DFT results

Co₂HfP₂ (101̄1) in P3̄m1, No. 164, 13.9 Å thick film / PBEsol+DMFT / largest long-lived d-shell local moment in the paramagnetic state 0.727 μ_B / largest instantaneous d-shell magnetic moment 1.446 μ_B / mass enhancement factor 1.709
W₂Sc₂C₃ (001) in C2/m, No. 12, 5.2 Å thick film / HSE06 / theoretical band gap 0.00 eV
ZnCaGe (112̄0) in P6₃/mmc, No. 194, 6.4 Å thick film / HSE12 / electron work function 4.12 eV
AlGa₂NP₂ in Cm, No. 8 / PBEsol / unit-cell parameter a 12.28 Å / b 3.619 Å / c lattice constant 10.16 Å
Hf2NiAg3 in P4mm, (110) surface, 4.8 Å film / AM05 / electron work function 4.05 eV
Sc₂O (001) in I4₁/amd, No. 141, 12.0 Å thick film / r²SCAN+D3(BJ)-ATM / electron work function 3.09 eV
Sr5Ga2 in C2/c, (001) surface, 8.1 Å film / r²SCAN+SOC / electron work function 2.69 eV
SnTi₃C in C2/m, No. 12, tungsten substituting for titanium (site 2 of 2), 1/18 substitution / PET-MAD-S 1.6 (machine-learned potential) (remark: doubtful) / ΔE_sub 1.60 eV
stannite CdCu₂SiTe₄ in I4̄2m, No. 121, platinum substituting for cadmium, 1/4 substitution / MS-PBEl (remark: doubtful: it includes the strain energy of another functional's geometry) / ΔE_sub 1.08 eV
Y₈SbTe₄Se₃ in R3̄m, No. 166, neutral yttrium vacancy defect (next to 3 Se and 3 Te), 32-atom host supercell, chemical potentials taken from the elemental phases / rev-vdW-DF2 (remark: doubtful: it includes the strain energy of another functional's geometry) / E_f 1.07 eV
Zn₂Au₂Ni, slab model of the (001) surface, ca. 11 Å thick, in the ordered crystal's own setting, outermost Zn sites occupied by Mg / r²SCAN / electron work function 3.43 eV
L10 CuAu in P4/mmm, No. 123, vanadium substituting for gold, 1/16 substitution / HSE06 / mean density of states in a window of roughly ±0.4 eV centred on EF 0.230 states/eV per atom / spin polarization near the Fermi level -4.79 % / total spin magnetic moment of the cell 3.188 μ_B / largest single-site spin moment (m_max) 2.581 μ_B